{"compound": "bare Ru(0001)", "system": "surface Ru atom (bonded to 9 Ru, and to Al of the adsorbate; level with the adsorbate-free surface's top heavy atom; one of 2 alike) beside reacted AlMeCl2 (split into CH3AlCl (on Ru) and Cl (on Ru)), coverage 0.99 per nm²", "method": "r2SCAN+rVV10", "remark": "other products may be lower", "length of the shortest ruthenium–ruthenium bond [Å]": 2.57, "length of the longest ruthenium–ruthenium bond [Å]": 2.76, "Ru–Al bond length to the adsorbate [Å]": 2.57}